DFT results

crystal  system  theory  remark  result
α-cristobalite SiO2 (101) with silanol number αOH = 4.9 nm⁻² (single silanols)  N atom (bonded to 2 C and Al; accepting an H bond from O; one of 2 alike) of intact adsorbed Al(NMe2)3, coverage = 0.61/nm2  HSE06 ΔSCF on r²SCAN+rVV10 geometries  not checked against measurements; at best metastable, as a reacted form is lower  core-level N 1s binding-energy shift (relative to N bonded to 2 C and Al in gaseous Al(NMe2)3) 0.14 eV
a-InGaZnO4 cooled at a rate of 3 × 10¹² K/s  O atom (neighbours Ga at 1.88 Å (which has 4 O), In at 2.13 Å (6 O), In at 2.15 Å (5 O); 2.44 Å from the defect) at an O vacancy holding one H (charge +1; as H on metal; the missing O was bonded to 3 In and 1 Zn; nearest metals In at 2.1 Å, In at 2.1 Å, In at 2.5 Å, Zn at 2.7 Å and Ga at 3.1 Å)  HSE06 ΔSCF on r²SCAN geometries  not checked against measurements; a learned potential made the glass; without the cell's charged background, about 0.2 eV higher per unit of positive charge  core-level O 1s binding-energy shift (relative to its element's mean in the defect-free film) -0.18 eV